DFT results

When tetragonal Hf2TiGe2 (space group P4/mbm) is calculated with DFT-HSE06, the theoretical band gap is 0.00 eV.